Task: estimate the PET-OMat-S (machine-learned potential) result for hexagonal TaNbVN₃ [P6̄, No. 174].
Answer: volume per atom 10.9 Å³ per atom

Task: estimate the PBE result for Ti2Ta2Ni2C [I-4m2].
Answer: volume per atom 13.7 Å³ per atom

Q: What does mBJ give for trigonal CdZn₂S₂Se [P3m1, No. 156] (biaxially strained by +2.4% in the (0001) plane)?
A: The CBM effective mass is 0.24 m_0.

Task: estimate the PBE result for O3-NaCoO₂ (external pressure of 5 GPa) (remark: doubtful).
Answer: static ε_r 10.5